DFT results

[DFT-HSE06] tetragonal ZnNaAsO4 (I-4, tetragonal): E_f = -1.64 eV atom⁻¹
[DFT-PBEsol] monoclinic Sn2InCu6Rh3 (C2/m, monoclinic), shear strain of +3% between the [010] and [100] directions: lowest zone-center optical phonon frequency (negative if imaginary) = 74.53 cm-1
[HISS] cubic Cd2Ba (Fd-3m, cubic): mean density of states in a window of roughly ±0.2 eV centred on EF = 0.782 states/eV per atom
[HSE06+BSE] tetragonal ZnMg4O5 (I4/mmm, tetragonal): BSE refractive index at 589 nm = 1.877